First-principles data

Cu<sub>2</sub>NiTa (space group P4/mmm) by rev-vdW-DF2 → V/N 13.0 Å3/atom
Sn<sub>2</sub>ZrCaO<sub>7</sub> (space group C2) by r²SCAN → E<sub>form</sub> -2.51 eV per atom
Ca<sub>4</sub>N<sub>2</sub>ClI (space group R-3m), +2.4% biaxial strain parallel to (11-20) by GAM → computed band-gap energy 2.04 eV
SnInAg<sub>2</sub>Sb<sub>2</sub> (space group R3m) by HSE → V/N 25.8 Å3/atom
PtCa<sub>2</sub>YBa (space group P4/mmm) by PBEsol+SOC (remark: doubtful) → near-Fermi-level density of states (DOS, window half-width ≈ 0.2 eV) 0.900 states/eV per atom
SbAsO<sub>4</sub> (space group I4<sub>1</sub>md), fixed RuAsO<sub>4</sub> cell by HSE → computed direct band gap 3.279 eV
CdZn<sub>2</sub>Al<sub>3</sub>La<sub>6</sub> (space group Cmmm) by GGA-PBEsol → E<sub>form</sub> -0.31 eV per atom
CuLaBaS<sub>2</sub>Te (space group Cmcm) by PET-MAD-S 1.6 (machine-learned potential) → V/N 29.8 Å3/atom
PtSn<sub>2</sub>Ti<sub>2</sub>S<sub>10</sub> (space group P-3m1) by r²SCAN+rVV10 → V/N 20.8 Å3/atom
BSi<sub>2</sub>As (space group I-42d), (100)-plane biaxial strain: +1%, cell clamped out of plane by HSE → computed direct band gap 0.629 eV, E<sub>strain</sub> 2.769 meV per atom, direction-averaged in-plane stress σ<sub>ip</sub> (positive for tension) 2.692 GPa
ZnScMg<sub>2</sub> (space group P4mm) by LDA (remark: doubtful) → mean Fermi velocity ⟨v<sub>F</sub>⟩ 4.061 10⁵ m/s
Ag<sub>3</sub>ScY<sub>2</sub>O<sub>6</sub> (space group C2/m) by r²SCAN → computed band-gap energy 2.74 eV